{"compound": "amorphous InGaZnO4 generated with a cooling rate of 270 K/ps", "system": "Ga atom (bonded to 4 O at 1.83 to 1.86 Å), defect-free quenched configuration #3", "method": "r2SCAN with semicore states", "remark": "such values missed their lab check; a learned potential made the glass", "quadrupole coupling C_Q of ⁷¹Ga [MHz]": 10.0}